Calculated properties

Calculations on Li₃TaO₄ (001) on top of LiF (100) with r2SCAN+rVV10 with HSE06 band edges yield a valence band offset ΔE_v (positive if lower in LiF) of 2.33 eV and a conduction band offset ΔE_c (positive if lower in LiF) of -3.36 eV.
With r2SCAN+rVV10 with HSE06 band edges, we obtain for CaSb₂O₆ (11-20) on top of rhombohedral Al₂O₃ (01-12) a valence band offset ΔE_v (positive if lower in Al₂O₃) of -0.923 eV and a conduction band offset ΔE_c (positive if lower in Al₂O₃) of -4.31 eV.
Calculations on monolayer LaOBr stacked on monolayer MoSi₂N₄ with r2SCAN+rVV10 yield an interlayer binding energy of 14.3 meV/Å^2, an interlayer distance d of 3.39 Å and an interlayer dipole step of 0.0376 eV.
With r2SCAN+rVV10, we obtain for the Pt (111)/TaSb₂ (001) interface, coincidence cell 4 a work per unit area to separate the interface into two free surfaces of 4.39 J/m2, a shortest film–substrate distance of 2.51 Å and an interfacial contact potential of 2.05 eV.
With r2SCAN+rVV10, we obtain for the HoHg (100)/TbHg (100) interface, coincidence cell 4 a work per unit area to separate the interface into two free surfaces of 2.95 J/m2, a shortest film–substrate distance of 3.18 Å and an interfacial contact potential of -0.949 eV.
Calculations on a Cr/CdSe (0001) stack with r2SCAN with HSE06 band edges (remark: this method failed a lab check: a barrier's change between two contacts on one III–V crystal; this method failed a lab check: a barrier's change between two nitrides or other such compounds on Si or Ge) yield a Φ_Bn of -0.635 eV and a Φ_Bp of 2.05 eV.
With r2SCAN with HSE06 band edges, we obtain for a HfB₂/InGaP₂ (110) stack (remark: this method failed a lab check: a barrier's change between two contacts on one III–V crystal; this method failed a lab check: a barrier's change between two nitrides or other such compounds on Si or Ge) a Φ_Bn of 0.820 eV and a Φ_Bp of 0.913 eV.
Calculations on MnNi7As2 (I4/mmm) with r²SCAN yield a volume per atom of 12.4 Å3/atom.
Calculations on the SiSe₂ (010)/cubic CdS (110) interface, coincidence cell 2 with r2SCAN+rVV10 yield a work per unit area to separate the interface into two free surfaces of 0.182 J/m2, a shortest film–substrate distance of 3.28 Å and a dipole potential step across the interface of -0.416 eV.
With r2SCAN+rVV10, we obtain for the V₃B₄ (110)/Cu (111) interface a work per unit area to separate the interface into two free surfaces of 3.81 J/m2, a shortest film–substrate distance of 2.21 Å and an interfacial contact potential of -0.208 eV.
With r2SCAN+rVV10 with HSE06 band edges, we obtain for PbI₂ (0001) [4H polytype] on top of hexagonal MoS₂ (0001) a valence band offset ΔE_v (positive if lower in MoS₂) of -0.841 eV and a conduction band offset ΔE_c (positive if lower in MoS₂) of -0.0885 eV.
Calculations on F-43m ZnTe(100) on R-3m BaNiF6(11-20) with r2SCAN+rVV10 with HSE06 band edges yield a valence band offset ΔE_v (positive if lower in BaNiF₆) of 3.65 eV and a conduction band offset ΔE_c (positive if lower in BaNiF₆) of 1.70 eV.
Calculations on the TaRu (101)/ThOS (001) interface with r2SCAN+rVV10 yield a shortest film–substrate distance of 2.36 Å and a dipole potential step across the interface of 0.0581 eV.
Calculations on the Ga₀.₈₇₅Al₀.₁₂₅Sb–Al₀.₈₇₅In₀.₁₂₅Sb heterointerface, pseudomorphic on GaSb(110) with HSE06+SOC yield a conduction band offset ΔE_c (positive if lower in Ga0.875Al0.125Sb) of 0.283 eV, a valence band offset ΔE_v (positive if lower in Al0.875In0.125Sb) of 0.246 eV, a calculated band gap of Ga0.875Al0.125Sb of 0.714 eV and a calculated band gap of Al0.875In0.125Sb of 1.24 eV.
With r2SCAN+rVV10 with HSE06 band edges, we obtain for BaTi₂O₅ (10-1) on top of tetragonal BaTiO₃ (110) a valence band offset ΔE_v (positive if lower in BaTiO₃) of 0.123 eV and a conduction band offset ΔE_c (positive if lower in BaTiO₃) of 0.409 eV.
With r2SCAN+rVV10, we obtain for BaGeS₃ (P2₁/c, #14) a bulk elastic modulus of 31 GPa.
Calculations on the TaAs₂ (100)/Ba₂Bi₂O₅ (10-1) interface with r2SCAN+rVV10 yield a shortest film–substrate distance of 1.82 Å and a dipole potential step across the interface of 2.23 eV.
Calculations on amorphous Hf0.8Si0.2O2 on GaN with r2SCAN with hybrid band edges (remark: a learned potential made the glass) yield a hole injection barrier of 1.19 eV.
Calculations on the SnSe (100) (Pnma)/NaI (110) interface with r2SCAN+rVV10 yield a work per unit area to separate the interface into two free surfaces of 0.265 J/m2, a shortest film–substrate distance of 3.15 Å and a dipole potential step across the interface of -0.164 eV.
With r2SCAN with HSE06 band edges, we obtain for a TiSi/BAs (110) stack (remark: this method failed a lab check: a barrier's change between two contacts on one III–V crystal; this method failed a lab check: a barrier's change between two nitrides or other such compounds on Si or Ge) a Φ_Bn of 1.21 eV and a Φ_Bp of 0.551 eV.
Calculations on AlF₃ (01-12) on top of Lu₂Ti₂O₇ (100) with r2SCAN+rVV10 with HSE06 band edges yield a valence band offset ΔE_v (positive if lower in Lu₂Ti₂O₇) of -4.95 eV and a conduction band offset ΔE_c (positive if lower in Lu₂Ti₂O₇) of 1.52 eV.
With r2SCAN+rVV10 with HSE06 band edges, we obtain for NdGa₂ (0001) on top of La₂Zr₂O₇ (110) (remark: this method failed a lab check: a barrier's change between two metals on one substrate; 4f levels left out) a Φ_Bn of 1.72 eV and a Φ_Bp of 3.82 eV.
Calculations on YN (100) on top of MgSb₂O₆ (001) with r2SCAN+rVV10 with HSE06 band edges yield a valence band offset ΔE_v (positive if lower in MgSb₂O₆) of 1.96 eV and a conduction band offset ΔE_c (positive if lower in MgSb₂O₆) of -0.249 eV.
With r2SCAN+rVV10 with HSE06 band edges, we obtain for In (110) on top of Mg₃NF₃ (100), coincidence cell 2 (remark: this method failed a lab check: a barrier's change between two metals on one substrate) a Φ_Bn of 2.13 eV and a Φ_Bp of 3.36 eV.
Calculations on the LaCuOSe (100)/GaAs (110) interface with r2SCAN+rVV10 yield a work per unit area to separate the interface into two free surfaces of 0.545 J/m2, a shortest film–substrate distance of 2.52 Å and a dipole potential step across the interface of -1.12 eV.
With r2SCAN+rVV10 with HSE06 band edges, we obtain for NdSe₂ (100) on top of Si (100) (remark: 4f levels left out) a valence band offset ΔE_v (positive if lower in Si) of 0.236 eV and a conduction band offset ΔE_c (positive if lower in Si) of -0.436 eV.
With r2SCAN+rVV10 with HSE06 band edges, we obtain for NiTe₂/1L-TiS₃ (remark: this method failed a lab check: a barrier's change between two contacts, against spectra) a Φ_Bn of 0.308 eV and a Φ_Bp of 0.808 eV.
Calculations on the ZnSnAs₂ (101)/MoSe₂ (0001) interface with r2SCAN+rVV10 yield a work per unit area to separate the interface into two free surfaces of 0.215 J/m2, a shortest film–substrate distance of 3.15 Å and a dipole potential step across the interface of -0.0351 eV.
Calculations on R-3m Bi3Se4(0001) on C2 BaTi2O5(001) with r2SCAN+rVV10 yield a shortest film–substrate distance of 3.21 Å and a dipole potential step across the interface of 0.346 eV.
With r²SCAN, we obtain for a Ru₂Si/Si (001) stack, with Te segregated at the interface an interfacial energy of 0.116 J/m2.
With r2SCAN+rVV10 with HSE06 band edges, we obtain for V (110) on top of Lu₂O₃ (110) (remark: this method failed a lab check: a barrier's change between two metals on one substrate) a Φ_Bn of 1.14 eV and a Φ_Bp of 4.58 eV.
Calculations on P63/mmc Re(10-10) on P212121 BaGeO3(001), fit 2 with r2SCAN+rVV10 yield a shortest film–substrate distance of 2.21 Å and a dipole potential step across the interface of 3.62 eV.